Compound & Symmetry & Theory & Remark & ΔH$_{mix}$ relative to BaPd$_{2}$P$_{4}$ (I4/mmm) and BaNi$_{2}$P$_{4}$ (I4/mmm) [meV/atom] \\
\hline
Ba$_{2}$Ni$_{3}$P$_{8}$Pd & No. 115 & DFT-PBEsol & doubtful: the cell and its end members may not have kept one structure & 5.975 \\